DFT results

| crystal | space group | system | theory | remark | result |
|---|---|---|---|---|---|
| MgSc₂ZrO | P2/m, #10 | Se_O defect, sublattice concentration 1/6 | r²SCAN+SOC | - | N(E) within ~0.4 eV of E_F 0.646 states/eV per atom |
| Ti3SiN2 | P63/mmc | Ge substituting for Si, 1 in 8 | r²SCAN+D3(BJ)-ATM | - | N(E) within ~0.4 eV of E_F 0.375 states/eV per atom |
| Y2Pt5Si2 | P4/mmm | neutral Y vacancy (12-fold site), 36-atom cell | r²SCAN+SOC | - | N(E) within ~0.4 eV of E_F 0.402 states/eV per atom |
| VSn₃S₈ | R-3m, #166 | Sb_S defect (next to 3 Sn), sublattice concentration 1/16 | DFT (PBEsol) | - | N(E) within ~0.4 eV of E_F 0.326 states/eV per atom; net magnetic moment of the simulation cell (spin only) 0.000 Bohr magnetons; maximum atom-resolved spin moment 0.000 Bohr magnetons |
| NaBa₃Ru₂O₉ | P-3m1, #164 | Sr_Ba defect (site 1 of 2), sublattice concentration 1/6 | HLE17 | - | N(E) within ~0.4 eV of E_F 0.709 states/eV per atom |
| Zr₄PtGa₃ | Pmm2, #25 | Ga_Pt⁰ defect, 32-atom supercell | r2SCAN meta-GGA | - | N(E) within ~0.4 eV of E_F 0.655 states/eV per atom |
| Pd₂Au₂Cu | C2/m, #12 | - | AM05 | doubtful: the average over energy may be far from the value at the Fermi level itself, and can even change the other way | N(E) within ~0.4 eV of E_F 0.540 states/eV per atom |
| BaAu3Ga2 | P6/mmm | neutral Au vacancy, 36-atom cell | HISS | - | N(E) within ~0.4 eV of E_F 0.396 states/eV per atom |